First-principles data

When Si interstitial at the Si-core 30° basal Shockley partial dislocation in SiC (space group P63mc, hexagonal) (4H polytype, Burgers vector 1/3⟨1-100⟩, line along ⟨11-20⟩, glide plane (0001), core structure: glide set, with its core atoms paired along the line, one defect per 12.3 Å of line) is calculated with HSE06 on r2SCAN geometries (remark: the same calculation in r2SCAN missed its lab check in Si), the binding energy to the dislocation (positive = attractive) for a mid-gap Fermi level, charge state +1 at the core and +2 in the bulk is 2.00 eV, the dislocation binding energy of the defect with charge +2, positive if attractive is 1.90 eV and the dislocation binding energy of the defect with charge 0, positive if attractive is 3.14 eV.